{"compound": "TaCu3", "space_group": "P4/mmm", "system": "neutral Cu vacancy (13-fold site), 32-atom cell, Cu-rich", "method": "HSE06 hybrid DFT", "remark": "doubtful: it includes the strain energy of another functional's geometry", "E_form [eV]": 1.21}
{"compound": "BaLaVO4", "space_group": "Cmcm", "method": "HSEsol", "magnetic moment [μ_B/atom]": 0.29}
{"compound": "Pb2Se5", "space_group": "P1", "method": "HSE06 hybrid DFT", "cell parameter a [angstrom]": 5.493, "b lattice parameter [angstrom]": 6.140, "lattice parameter c [angstrom]": 6.299}
{"compound": "Zr6PdTe2(10-10) slab", "space_group": "P-62m", "system": "t_film = 13.3 Å", "method": "r²SCAN+SOC", "remark": "doubtful: it includes the strain energy of another functional's geometry", "E_surf [J m⁻²]": 1.34}
{"compound": "PbGe3O8", "space_group": "P2", "method": "r2SCAN meta-GGA", "enthalpy of formation [eV/atom]": -1.56}
{"compound": "K3SiF7", "space_group": "P4/mbm", "system": "Va_F× (3-fold site), simulation box of 44 atoms", "method": "DFT-LDA", "total magnetic moment per cell [Bohr magnetons]": 0.999, "largest local magnetic moment (spin contribution) [Bohr magnetons]": 0.200}
{"compound": "Ta2S3", "system": "film with its surfaces parallel to the (110) planes, thickness ≈ 11 Å, Mo substituted for the outermost Ta", "method": "DFT (PBEsol)", "work function [eV]": 3.66}
{"compound": "V2CrC2", "space_group": "Cmc21", "method": "PET-OMat-S (machine-learned potential)", "atomic volume [Å3/atom]": 9.6}
{"compound": "ZrTi2MoN2", "space_group": "P2/m", "system": "Ti_Mo×, simulation box of 24 atoms", "method": "DFT-LDA", "electronic density of states near the Fermi level (within about 0.4 eV) [states/eV per atom]": 0.556}
{"compound": "ordered GaP0.75Sb0.25", "space_group": "P3m1", "system": "Va_P× (site 1 of 3), 32-atom simulation cell, with respect to the elemental phases", "method": "PET-OMat-S+D3(BJ) (machine-learned potential)", "E_form [eV]": 2.12}
{"compound": "BeZnTe2", "space_group": "Cm", "method": "PET-OMat-S (machine-learned potential)", "atomic volume [Å3/atom]": 26.1}
{"compound": "ThCr2Si2-type SmCo2Si2(101) slab", "system": "t_film = 10.8 Å", "method": "DFT (PBEsol)", "magnetic moment [μ_B/atom]": 1.14}